tetragonal TaPd2Ni in I4/mmm, No. 139; HSE06; enthalpy of formation -0.49 eV/atom
rhombohedral HfTiSnS6 in R-3, No. 148, R-3 ordering, 100% unlike pairs; rev-vdW-DF2; enthalpy of formation -1.17 eV/atom